Simulation summary

formula	space group	case	theory	remark	result
sinoite (disilicon dinitride oxide)	-	B_Si defect, net spin moment: 2 μB for charge +1, 1 μB for charge 0	DD-r2SCAN + one-dimensional multiphonon theory with HSE06 coupling	from an extrapolated curve; such values missed their lab check badly, and real capture can be far faster	direct non-radiative multiphonon capture cross-section for holes at room temperature, defect initially in charge state 0 7.1e-15 cm²
bimolecular gas-phase exchange TaBr₅ + SiH(CH₃)₃ → TaHBr₄ + SiBr(CH₃)₃	-	-	PBE0-D3(BJ)//ωB97X-D3(BJ)	not checked against measurements	heat of reaction ΔH at 298 K 2.6 kJ mol⁻¹
amorphous In-Ga-Zn oxide (In:Ga:Zn = 5:1:6)	-	O atom (bonded to 4 Zn; 3.15 Å from the defect) at an O vacancy with one H 2.7 Å away (charge -1; as H on metal; the missing O was bonded to 1 In, 1 Ga and 1 Zn; the metals nearest to the vacant site are Ga at 1.6 Å, Zn at 1.7 Å, In at 2.3 Å, Zn at 3.2 Å and Zn at 3.7 Å)	LAK on r2SCAN geometries	such values missed their lab check; a learned potential made the glass; it may ionize in a larger cell; metals trap two of the electrons, and in HSE06 such forms are almost never as stable as charge +1	electric quadrupole coupling constant C_Q of the O-17 nucleus -2.61 MHz
Ge(100)-(2×1), with one F on each dimer atom	-	etch step (*Ge)GeF3 + F2(g) → *GeF + GeF4(g) (F2 breaking the last Ge-Ge back bond; once the site has reacted with 2 F2), 1.28 nm² cell	r2SCAN+rVV10	may include the relief of strain in an etched pit	newly formed Ge–F bond distance in the product state 1.76 Å
a shorted capacitor of tetragonal (P4mm) KNbO3 (001) between V(001) electrodes	-	17 cation planes thick, ending in KO, bcc V strained to fit the film, started as one domain, polarity named as it started, at the interface that the polarization points away from	r2SCAN+rVV10	not checked against measurements; the electrode is strained by up to 5.8%; the film split into two opposed domains, so its polarization and field are only means	area-normalised count of contacts from film oxygen to electrode vanadium 6.3 per nm²; shortest O(film)–V(electrode) distance 1.76 Å; average O(film)–V(electrode) bond length 1.76 Å; area-normalised count of contacts from film potassium to electrode vanadium 31.7 per nm²; shortest K(film)–V(electrode) distance 2.74 Å; average K(film)–V(electrode) bond length 3.39 Å
zircon-type hafnium silicate	-	Hᵢ-Ti_Hf associate, charge 0, C1 symmetry, local vibrational mode: the highest of 3, mainly a stretch of O-H	RPBE at r2SCAN's lattice	-	harmonic wavenumber 3286 cm-1
amorphous TeO2	-	reaction Te-O + H2O → Te-OH + H-O of one molecule with one Te-O bond, at one 1.86 Å bond picked as typical, with the attacked Te bonded to 4 O, and the leaving O to 2 Te at an angle of 156° to the bond	transition-state theory on r2SCAN+rVV10	not checked against measurements; a learned potential made the glass; other bonds change too; no tunnelling or back reaction	pre-exponential factor including the ZPE term at 25 °C (log10 of the value in s⁻¹) 13.1; log10 rate coefficient (s⁻¹, molecule already at the bond, 400 °C) 0.3; log₁₀ k_eff (effective rate per bond in s⁻¹, equilibrium with 1 bar gas, 400 °C) -5.4; pre-exponential factor including the ZPE term at 400 °C (log10 of the value in s⁻¹) 13.0; log10 rate coefficient (s⁻¹, molecule already at the bond, 900 °C) 5.7; log₁₀ k_eff (effective rate per bond in s⁻¹, equilibrium with 1 bar gas, 900 °C) -1.0
GaN (gallium nitride)	-	S_N-Ca_Ga associate, net spin moment: 1 μB for charge +1, 0 μB for charge 0	DD-r2SCAN	-	E(+/0) - E_VBM 0.57 eV; E_CBM - E(+/0) 3.13 eV
amorphous gallium zinc oxide with an atomic Ga:Zn ratio of 1:1	-	Ga atom (bonded to 4 O; 3.84 Å from the defect) at an O vacancy holding one H (charge +1; as H on metal; the missing O was bonded to 2 Ga and 1 Zn; nearest metals Ga at 1.8 Å, Zn at 2.0 Å, Ga at 3.1 Å, Ga at 3.5 Å and Zn at 3.6 Å)	HSE06 on r2SCAN geometries	such values missed their lab check; a learned potential made the glass	⁷¹Ga quadrupolar coupling constant C_Q 18.1 MHz
H out-diffusion at the Al-terminated θ-CuAl₂(001) surface	-	1.4 H atoms/nm², from the lowest-energy site at a depth of 2.15–5 Å to the lowest-energy site within 2.15 Å below the surface	RPBE on rescaled rev-vdW-DF2 geometries	not checked against measurements	Ea (overall, without ZPE) 0.29 eV
Li segregated at the Σ5 (210)[001] symmetric tilt grain boundary in bcc Mo	-	Mo substitutional site, 0.4 Å off the boundary plane, 1 solute/0.89 nm²	r2SCAN meta-GGA	this method missed its lab check	E_seg relative to a substitutional site in bulk Mo (negative if bound) -0.55 eV
tantalum nitride Ta₄N₅	I4/m, no. 87	Ir_N defect, lowest-energy inequivalent site, rich limits bounded by the elemental phases or spontaneous vacancy formation, competing compounds not considered	PBEsol on r2SCAN geometries	not checked against measurements	solution energy of Ir under Ta-rich conditions, relative to bulk Ir 2.03 eV; solution energy of Ir under N-rich conditions, relative to bulk Ir 4.29 eV
reaction of HF with Ga(OH)₂(H₂O)–AsH₂ (model compound for GaAs) that cleaves the Ga–As linkage in aqueous solution	-	no added explicit waters, c(etchant) = 1 mol dm⁻³, path starting with coordination of the new group to the metal	PBE0-D3(BJ)/SMD//B3LYP-D4	this method missed its lab check; the change with temperature is unreliable; the metal has fewer neighbors than in many solids, so may react far more easily than its film; the metal may hold too few waters; ωB97M-V's barriers on metals are below measured ones	log10 of the per-bond transition state theory rate in s⁻¹ at 80 °C in 1 M etchant 1.3
interstitial O near the interface of amorphous Al2O3 on amorphous SiO2	-	2.6 Å into the amorphous Al2O3 from interface 1, bonded to 1 Al + 1 Si at charge +1, bonded to 1 Al + 1 Si at charge -2	HISS	one site in one model; includes a wider rearrangement of the stack; the defect moves or rebonds away from this site; not converged with the cell's size; an unsure charge correction; its depth differs with its charge; the same calculation in HSE06 missed its lab check	(-1/-2) charge transition level above the VBM of amorphous Al₂O₃ 1.72 eV
V₂N (divanadium nitride)	P3̄1m, no. 162	silicon diffusing by the vacancy mechanism, at a V lattice site with a paired V vacancy, rich limits bounded by the pure elements or by spontaneously forming vacancies, no competing compounds included	r2SCAN meta-GGA	this method missed its lab check; diffusion in real samples may be far faster	V-rich activation energy for diffusion via equilibrium vacancies 4.86 eV; N-rich activation energy for diffusion via equilibrium vacancies 3.21 eV
BAs (boron arsenide)	F4̄3m, no. 216	shear plane (001), shear direction [100], remaining stresses zero	r2SCAN meta-GGA	-	min. phonon freq. (35% shear strain, small-supercell q-points, excl. Γ acoustic modes, imaginary if < 0) 3.61 THz
Si(100)-(2×1), with one Br on each dimer atom	-	etch step (*Si)2SiBr2 → the surface without it + SiBr2(g) (SiBr2 leaving; once the site has reacted with 1 Br2), 1.18 nm² cell	HSE06-D3(BJ)//r2SCAN+rVV10	r2SCAN+rVV10 missed its lab check on desorption; includes the strain of a crowded layer; one ligand starts as a bridge to another atom; other bonds change too	desorption energy of the gaseous reaction product 0.55 eV
AlCpI2 adsorbed on Al/Cu-terminated η2-CuAl(001) (axes b < c < a)	-	-	rev-vdW-DF2	this method missed its lab check; an adsorbate's ring lies on the surface, and has nearly left its metal	adsorption energy E_ads (negative = bound) -2.68 eV; E_form using solid Al and CH₄, HI and H₂ gases as references 1.20 eV
the aqueous conversion of [Ca(C2H5O7P2)(H2O)6]⁻ (distorted capped trigonal prismatic, singlet, ligand bound by 1 phosphoryl O, protonated at alcohol O and phosphoryl O) to [Ca(C2H5O7P2)(H2O)4]⁻ (octahedral, singlet, ligand bound by 2 phosphoryl O, protonated at alcohol O and phosphoryl O)	-	balanced by liquid water; ligand, in any protonation state: 1-hydroxyethane-1,1-diphosphonate	LC-ωPBE-D3(BJ)/SMD//B3LYP-D4 with no outer waters	not checked against measurements	Gibbs energy change under standard-state conditions at 25 °C -30.7 kJ mol⁻¹
V_O defect in amorphous In-Ga-Zn oxide, In/Ga/Zn = 10/1/1	-	Fermi energy at EC, chemical potential set by ½O₂	HISS	a learned potential made the glass; not checked against measurements	SD over samples of the formation energy at the ground-state site, q = +2 0.19 eV
WC (tungsten carbide)	P6̄m2, no. 187	WC-type, [0001] tension under a constant hydrostatic tensile stress of 2 GPa, other stress components relaxed, stress and strain relative to the hydrostatic state	r2SCAN meta-GGA	-	strain perpendicular to both the pulling direction and [21̄1̄0] at 1% axial extension -0.2 %; strain perpendicular to both the pulling direction and [21̄1̄0] at 2.5% axial extension -0.4 %; strain perpendicular to both the pulling direction and [21̄1̄0] at 5% axial extension -0.8 %; strain perpendicular to both the pulling direction and [21̄1̄0] at 7.5% axial extension -1.1 %; strain perpendicular to both the pulling direction and [21̄1̄0] at 10% axial extension -1.5 %
amorphous Al2O3 on amorphous InGaZnO4	-	O atom (bonded to 3 Al at 1.82 to 2.13 Å and 1 In at 2.13 Å; bonded to the added In; 4.0 Å into the amorphous Al2O3 from the interface) at In on Al's site (charge 0; 5.1 Å into the amorphous Al2O3 from the interface) in a stack	r2SCAN ΔSCF on HSE06 geometries	atoms' shifts narrowly missed their lab check; one small model of the interface	core-level shift (CLS) of O 1s from its mean binding energy inside the pristine (defect-free) amorphous Al₂O₃ 0.59 eV
4H-silicon carbide	-	Vac_Si-Sc_Si associate, hk configuration on Si sites, total magnetic moment 3 μ_B for q = -2 and 2 μ_B for q = -3	DD-r2SCAN	the same atoms are lower as another defect; the spin is unsure; the pair isn't bound at some charges; such values missed their lab check	spectral width of the emission at T = 0 K (h⁺ capture, initial q = -3) 0.30 eV
B+La co-substituted AlN in the zinc blende structure (cation site fractions: B 12.5%, La 12.5%)	-	zero stress, one Al₃₆B₆La₆N₄₈ special quasirandom structure (SQS)	r2SCAN+rVV10	-	Al effective coordination number 3.9; average bond length of Al 1.904 Å; La effective coordination number 4.2; average bond length of La 2.356 Å; B effective coordination number 3.1; average bond length of B 1.530 Å